Calculated properties

rhombohedral CCl6In4O (#160); rev-vdW-DF2; conduction-band effective mass: 1.39 m0
triclinic C24H16F4I2N2 (#2); MS-PBEl (remark: doubtful: the k-points may have missed a band edge, or a crossing of bands); conduction-band effective mass: 7.34 m0
orthorhombic HfO3 (#63), -1% biaxial strain in the (010) plane; r2SCAN+D3(BJ); conduction-band effective mass: 0.93 m0
monoclinic Al2S4Te (#12); GLLB-SC; conduction-band effective mass: 0.49 m0
CsK5Sb2 (P3m1); hybrid DFT (HSE06); conduction-band effective mass: 0.16 m0
monoclinic FPS3 (#7), +3.6% biaxial strain in the (100) plane; r2SCAN+D3(BJ); conduction-band effective mass: 1.36 m0
rhombohedral Cd4Mg3S6Se (#160); DFT-PBEsol; conduction-band effective mass: 0.18 m0
γ-GeMg2O4, at 2.5 GPa; DFT-PBEsol; conduction-band effective mass: 0.33 m0
trigonal Al4As3Ga2Sb3 (#156); DFT (LDA); conduction-band effective mass: 0.12 m0
scheelite-type BaMoO4 (#88), +3% uniaxial strain along [100]; hybrid DFT (HSE06) (remark: doubtful); conduction-band effective mass: 2.12 m0
monoclinic Ag6CsRbTe4 (#12); DFT (r2SCAN); conduction-band effective mass: 0.69 m0
α-N (Pa-3), -2.4% uniaxial strain along [110]; rev-vdW-DF2; conduction-band effective mass: 1.73 m0
triclinic C11H24Cl6Tl2Te2 (#2); HSE06+D3; conduction-band effective mass: 1.79 m0
AlSiO3 (P-31m), +0.5% biaxial strain in the (0001) plane; r2SCAN-L (remark: doubtful); conduction-band effective mass: 1.23 m0
Mg2SnSiN4 (I-4); DFT-PBEsol; conduction-band effective mass: 0.26 m0
wurtz-kesterite Cu2S4SiZn, -3% biaxial strain in the (001) plane; DFT-PBEsol; conduction-band effective mass: 0.29 m0
Rb3ReO4 (Imm2), on the lattice of Cs3ReO4; DFT (r2SCAN); conduction-band effective mass: 2.03 m0
HgCd3Zn4Te8 (R3m); DFT-PBEsol; conduction-band effective mass: 0.05 m0
trigonal Cl4Sb4Se3Te (#156), -2.4% biaxial strain in the (0001) plane; TASK; conduction-band effective mass: 0.29 m0
monoclinic ClCoTe (#11); DFT (LDA); conduction-band effective mass: 0.57 m0
tetragonal GaHg2LiSe4 (#82); DFT-PBEsol; conduction-band effective mass: 0.09 m0
tetragonal CuGa2PSe2 (#119); DFT (r2SCAN); conduction-band effective mass: 0.09 m0
orthorhombic Mg6Pb2SSe4Te3 (#42), -3% biaxial strain in the (001) plane, other dimensions held; PBEsol+D3(BJ); conduction-band effective mass: 0.36 m0
monoclinic C7H3IN4 (#4); HISS (remark: doubtful); conduction-band effective mass: 7.54 m0
rhombohedral CsInS2 (#166); DFT (LDA); conduction-band effective mass: 0.19 m0
CsAlS2 (C2/c), -0.75% uniaxial strain along [010]; DFT (LDA); conduction-band effective mass: 0.31 m0
orthorhombic Al2STe2 (#44); TPSS; conduction-band effective mass: 0.36 m0
trigonal HfSSe5Sn2 (#156), +1.5% uniaxial strain along [1-100]; r2SCAN+rVV10; conduction-band effective mass: 0.42 m0
monoclinic Ag3PS2Te2 (#7); DFT (r2SCAN); conduction-band effective mass: 0.26 m0
rhombohedral CdPb3Te4 (#166), +2.4% biaxial strain in the (0001) plane, other dimensions held; DFT-PBEsol; conduction-band effective mass: 0.14 m0
orthorhombic MgPSbSn (#24); DFT-PBEsol; conduction-band effective mass: 0.07 m0
C9H5N (P-1), +0.75% biaxial strain in the (001) plane; rVV10; conduction-band effective mass: 2.02 m0